According to r2SCAN+rVV10, a Pm-3m LaMg(100)/I4/mmm Sr₂TiO₄(001) junction has a shortest interatomic distance across the interface of 2.30 Å and a dipole potential step across the interface of 1.35 eV. According to r2SCAN+rVV10, an Im-3m Li(111)/P6₃/mmc CuS(0001) junction has a shortest interatomic distance across the interface of 2.25 Å. At the r2SCAN+rVV10 level, a Fm-3m SrF₂(111)/P4₁2₁2 SiO₂(001) junction shows a shortest interatomic distance across the interface of 1.62 Å and a dipole potential step across the interface of -2.62 eV. At the r2SCAN+rVV10 level, a Pnnm CuSe₂(010)/R3m RbIO₃(11-20) junction shows a shortest interatomic distance across the interface of 2.28 Å and a dipole potential step across the interface of 0.476 eV. According to r2SCAN+rVV10, a Pnma PtSi(100)/F-43m BeS(111)A junction, lattice match 2 has a shortest interatomic distance across the interface of 2.17 Å and a dipole potential step across the interface of 1.10 eV. According to r2SCAN+rVV10, a Pm-3n Mo₃Ga(110)/P2/c MgWO₄(010) junction has a shortest interatomic distance across the interface of 2.05 Å and a dipole potential step across the interface of 0.342 eV. At the r2SCAN+rVV10 level, an Immm Nb₃B₄(001)/R-3c Cr₂O₃(01-12) junction shows a shortest interatomic distance across the interface of 2.18 Å and a dipole potential step across the interface of 0.107 eV. According to r2SCAN+rVV10, Fm-3m ScAs(100) on Cmcm BaCu4S3(010) has a shortest interatomic distance across the interface of 2.40 Å and a dipole potential step across the interface of 1.86 eV. According to r2SCAN+rVV10, Fm-3m Ag(111) on F-43m ErNiSb(110) has a shortest interatomic distance across the interface of 2.64 Å and a dipole potential step across the interface of 0.742 eV. At the r2SCAN+rVV10 level, a R-3m LiPb(11-20)/P2/c GdTaO₄(001) junction, lattice match 3 shows a shortest interatomic distance across the interface of 1.86 Å and a dipole potential step across the interface of 0.176 eV. At the r2SCAN+rVV10 level, a Pm-3m TiTc(110)/P4mm BaTiO₃(100) junction shows a shortest interatomic distance across the interface of 2.09 Å and a dipole potential step across the interface of 0.340 eV. According to r2SCAN+rVV10, a Pnma Co₂Si(100)/P6₃mc CdSe(11-20) junction has a shortest interatomic distance across the interface of 2.33 Å and a dipole potential step across the interface of -0.479 eV.